First-principles data

When Ag5Mg5La2 [Pmmm, no. 47] is calculated with r²SCAN, the interband contribution to ε_2 at 3 eV is 6.8 and the interband contribution to ε_2 at 5 eV is 4.6.

When Rh2MgGe [P4/mmm, no. 123] is calculated with r²SCAN, the interband contribution to ε_2 at 0.5 eV is 53, the interband contribution to ε_2 at 0.75 eV is 25, the interband contribution to ε_2 at 1 eV is 22, the interband contribution to ε_2 at 1.25 eV is 24, the interband contribution to ε_2 at 1.5 eV is 21 and the interband contribution to ε_2 at 2 eV is 17.

When Al4Au8La [I4/mmm, no. 139] is calculated with r²SCAN, the interband contribution to ε_2 at 3 eV is 9.2 and the interband contribution to ε_2 at 5 eV is 6.2.

We ran r²SCAN on AlCuNb [Amm2, no. 38] and found that its interband contribution to ε_2 at 0.5 eV is 67, its interband contribution to ε_2 at 0.75 eV is 56, its interband contribution to ε_2 at 1 eV is 53, its interband contribution to ε_2 at 1.25 eV is 51, its interband contribution to ε_2 at 1.5 eV is 33 and its interband contribution to ε_2 at 2 eV is 21.

We ran r²SCAN+rVV10 on YSbTe [P4/nmm] and found that its interband contribution to ε_2 at 3 eV is 12 and its interband contribution to ε_2 at 5 eV is 13.

We ran r²SCAN+rVV10 on La3CSb [P63/mmc] and found that its interband contribution to ε_2 at 0.5 eV is 34, its interband contribution to ε_2 at 0.75 eV is 30, its interband contribution to ε_2 at 1 eV is 22, its interband contribution to ε_2 at 1.25 eV is 15, its interband contribution to ε_2 at 1.5 eV is 9.6 and its interband contribution to ε_2 at 2 eV is 10.

When RhSrO3 [Cmcm, no. 63] is calculated with r²SCAN, the interband contribution to ε_2 at 0.5 eV is 6.6, the interband contribution to ε_2 at 0.75 eV is 2.5, the interband contribution to ε_2 at 1 eV is 1.9, the interband contribution to ε_2 at 1.25 eV is 1.4, the interband contribution to ε_2 at 1.5 eV is 1.1 and the interband contribution to ε_2 at 2 eV is 4.5.

We ran r²SCAN on CrTaB2 [Amm2, no. 38] and found that its interband contribution to ε_2 at 3 eV is 16 and its interband contribution to ε_2 at 5 eV is 13.

We ran r²SCAN on Zn8Co4Sc [I4/mmm, no. 139] and found that its interband contribution to ε_2 at 3 eV is 15 and its interband contribution to ε_2 at 5 eV is 7.4.

When AlCuOSe [P4/nmm, no. 129] is calculated with r²SCAN, the interband contribution to ε_2 at 3 eV is 9.7 and the interband contribution to ε_2 at 5 eV is 6.3.

We ran r²SCAN on Sn2AgCa [P4/mmm, no. 123] and found that its interband contribution to ε_2 at 3 eV is 7.4 and its interband contribution to ε_2 at 5 eV is 4.7.

We ran r²SCAN on Ga6AgSc [Cmmm, no. 65] and found that its interband contribution to ε_2 at 0.5 eV is 106, its interband contribution to ε_2 at 0.75 eV is 92, its interband contribution to ε_2 at 1 eV is 74, its interband contribution to ε_2 at 1.25 eV is 59, its interband contribution to ε_2 at 1.5 eV is 50 and its interband contribution to ε_2 at 2 eV is 32.

When Rh4ScCa2As3 [P-4m2, no. 115] is calculated with r²SCAN, the interband contribution to ε_2 at 0.5 eV is 49, the interband contribution to ε_2 at 0.75 eV is 51, the interband contribution to ε_2 at 1 eV is 26, the interband contribution to ε_2 at 1.25 eV is 20, the interband contribution to ε_2 at 1.5 eV is 13 and the interband contribution to ε_2 at 2 eV is 16.

We ran r²SCAN on ordered Ta2.5Nb2.5Mo [C2/m, no. 12] and found that its interband contribution to ε_2 at 0.5 eV is 93, its interband contribution to ε_2 at 0.75 eV is 35, its interband contribution to ε_2 at 1 eV is 17, its interband contribution to ε_2 at 1.25 eV is 14, its interband contribution to ε_2 at 1.5 eV is 15 and its interband contribution to ε_2 at 2 eV is 17.

When Fe12NiGe3 [Pm-3m] is calculated with r²SCAN, the interband contribution to ε_2 at 3 eV is 12 and the interband contribution to ε_2 at 5 eV is 6.8.

We ran r²SCAN on ScAuGa2 [Cmcm] and found that its interband contribution to ε_2 at 0.5 eV is 26, its interband contribution to ε_2 at 0.75 eV is 21, its interband contribution to ε_2 at 1 eV is 30, its interband contribution to ε_2 at 1.25 eV is 31, its interband contribution to ε_2 at 1.5 eV is 28 and its interband contribution to ε_2 at 2 eV is 27.